{"compound": "LiGaSeS", "space_group": "P2/c", "system": "2 + 2 superlattice", "method": "GGA-PBEsol", "mean distance from S to its 6 nearest neighbours [Å]": 2.553, "mean distance from Se to its 6 nearest neighbours [Å]": 2.656}
{"compound": "ordered CdS0.5Se0.5", "space_group": "C2/m, #12", "method": "GGA-PBE", "mean distance from S to its 6 nearest neighbours [Å]": 2.779}